First-principles data

| Formula | Symmetry | System | Theory | Remark | Result |
|---|---|---|---|---|---|
| BeCuGaSe3 | Cm | - | GGA-PBEsol | - | GH 36.11 GPa; Hill-averaged Young's modulus 93.01 GPa; isotropic Poisson ratio (VRH) 0.288; polycrystalline longitudinal elastic wave velocity vl 4.792 km/s; polycrystalline shear wave velocity 2.615 km/s |
| HfTa3Si2 | Fmm2 | - | PET-OMat-S (machine-learned potential) | - | cell volume per atom 16.7 Å³ per atom |
| KAgBiCl6 | C2 | - | GGA-PBEsol | - | B0 12 GPa |
| ordered GaP0.2Sb0.8 | Cm | - | M08-HX | - | calculated minimum vertical band gap 3.205 eV |
| Zn2HgAsI3 | Pm | (010) in-plane biaxial strain of +2.4%, no out-of-plane cell relaxation | GGA-PBEsol | - | frequency of the lowest Γ-point optical mode (negative values denote imaginary frequencies) 23.95 cm^-1 |
| K4Cu4SeS3 | Imm2 | - | HSE | - | average nearest-neighbor distance around S (CN = 3) 2.320 Å |
| Ag8CuNi | Cmmm | biaxially strained by -1.5% in the (001) plane | EAM (force field) | - | cell volume per atom 16.0 Å³ per atom |
| GaAl2B2Sb5 | Imm2 | - | HSE12 | - | calculated minimum vertical band gap 0.826 eV |
| Ta2NbCN2 | Pm | - | HSE | - | frequency of the lowest Γ-point optical mode (negative values denote imaginary frequencies) 138.1 cm^-1 |
| Sn2SeTe | Pmmn | - | LDA | doubtful: it includes the strain energy of another functional's geometry | formation enthalpy -0.27 eV atom⁻¹ |
| BaSrPt2O6 | Amm2 | cell parameters taken from BaCaPt2O6 | GGA-PBEsol | - | calculated band gap Eg 0.83 eV |
| MgInCl3 | Pm-3m | - | SevenNet-0 (machine-learned potential) | - | cell volume per atom 25.1 Å³ per atom |